Computed values

[PET-OMat-S (machine-learned potential)] Ca4AuZn (space group No. 123): K0 = 27 GPa
[PET-OMat-S (machine-learned potential)] Co2NiIn2 (space group R3m): K0 = 115 GPa
[DFT-r2SCAN] Ta2NbV2 (space group Amm2): K0 = 189 GPa
[DFT-PBEsol] ZrTi4C5 (space group I4/m): K0 = 257 GPa
[PET-OMat-S (machine-learned potential)] AgSbS (space group No. 31): K0 = 56 GPa
[DFT (LDA)] Cs3KAuCl3 (space group No. 123): K0 = 18 GPa
[SevenNet-0 (machine-learned potential)] Sr2CaAg3 (space group No. 123): K0 = 31 GPa
[PET-OMAD-S (machine-learned potential)] GaAl2N3 (space group No. 44): K0 = 190 GPa
[DFT-PBEsol] MgMo2Au3 (space group P4/mmm): K0 = 181 GPa
[DFT-PBEsol] NbMo2W (space group No. 40): K0 = 260 GPa
[DFT-PBEsol] W2GeSi3 (space group No. 8): K0 = 222 GPa
[PET-OMat-S (machine-learned potential)] Ta2Mn2IrRh3 (space group No. 69): K0 = 191 GPa